Simulation summary

At the optB88-vdW level, monoclinic Ta2Si3 (C2/m, #12) shows a calculated E_g of 0.0 eV.

According to HSE06 hybrid DFT, hexagonal platinum monogermanide (PtGe) (P6_3/mmc, #194) has a N(E) within ~0.2 eV of E_F of 0.311 states/eV per atom and an avg. Fermi velocity v_F of 10.92 10⁵ m/s.

According to r2SCAN meta-GGA, trigonal Sn5Ge10Si (P3m1, #156) has an average volume per atom of 26 Å^3/atom.

According to SCAN, alpha-PbO2-type SnO2 (Pbcn) (-3% biaxial strain in the (100) plane) has a m_h* (harmonic average over directions) of 1.455 m_e, an optical transition energy (median) of 9.901 eV, a total energy per atom referenced to zero strain of 16.46 meV per atom and a mean biaxial stress (tension positive) of -7.474 GPa.